With MACE-MPA-0 (machine-learned potential), we obtain for Sn2S3Te (space group Ima2) (+1.5% shear strain between [100] and [001]) an energy relative to the unstrained cell of 0.291 meV/atom and a shear stress of 0.230 GPa.
With PET-OMat-S+D3(BJ) (machine-learned potential), we obtain for HZO (HfZrO₄) (space group P4̄m2) (+4.5% biaxial strain in the (001) plane) an energy relative to the unstrained cell of 73.79 meV/atom and a mean in-plane stress, positive in tension of 21.78 GPa.